DFT results

tungstenite (WS2) (P6_3/mmc, hexagonal), Cl on the S site / derived from HSE06, and from the study of a defect (r2SCAN+rVV10, against HSE06's band edges) / formation energy of ionized Cl with the Fermi level at the conduction band minimum 2.05 eV